First-principles data

- Cd2HF3 (space group Pn-3m): PBE+D3 (remark: doubtful: it includes the strain energy of another functional's geometry) formation energy referenced to the Fm-3m phases of CdF2 and CdH2 -5.923 meV per atom